Computed values

Ag2MgGeO4 (I-4) was studied in the study of doping limits (r2SCAN, against HSE06's band edges), where its upper limit of the Fermi level under n-type doping, measured down from the CBM equals -0.13 eV, its p-type pinning energy relative to the VBM equals 0.68 eV and its lower of the two doping limits, each measured into the gap from its band edge equals -0.13 eV.

Ge19Si4Sn3 (R3) was studied in the study of doping limits (r2SCAN+rVV10, against HSE06's band edges), where its upper limit of the Fermi level under n-type doping, measured down from the CBM equals -0.24 eV and its p-type pinning energy relative to the VBM equals -1.38 eV.

GaO12Ti3Tl9 (P21) was studied in the study of doping limits (r2SCAN, against HSE06's band edges), where its upper limit of the Fermi level under n-type doping, measured down from the CBM equals 1.45 eV, its p-type pinning energy relative to the VBM equals 1.03 eV and its lower of the two doping limits, each measured into the gap from its band edge equals 1.03 eV.

Within the study of doping limits (r2SCAN+rVV10, against HSE06's band edges), GaS3Sb (Cmc21) is found to have an upper limit of the Fermi level under n-type doping, measured down from the CBM of 0.86 eV.